formula & symmetry & system & method & result \\
\hline
NiCo$_3$Mn$_2$O$_6$ & No. 12 & - & PBE+U & lattice constant a 5.491 Å; lattice constant b 9.045 Å; lattice constant c 5.977 Å; β of the conventional cell 105.4 ° \\
SnTiBa$_2$O$_6$ & No. 123 & under uniaxial strain of +3% in the [001] direction, other dimensions fixed & PET-MAD-S 1.6 (machine-learned potential) & energy relative to the unstrained cell 10.19 meV/atom; uniaxial stress, positive in tension 7.649 GPa \\
Ga4TeSeS2 & P3m1, no. 156 & - & PET-OMAD-S+D3(BJ) (machine-learned potential) & shear modulus (Hill average) 20.78 GPa; Young's modulus (Hill average) 52.44 GPa; elastic constant C11 92.90 GPa; elastic constant C12 27.38 GPa; elastic constant C13 14.38 GPa; elastic constant C33 50.84 GPa \\
Al$_3$N$_2$P & No. 156 & - & PET-OMat-S (machine-learned potential) & shear modulus (Hill average) 71.16 GPa; Young's modulus (Hill average) 180.3 GPa; elastic constant C11 213.8 GPa; elastic constant C12 71.67 GPa; elastic constant C13 83.27 GPa; elastic constant C33 265.5 GPa \\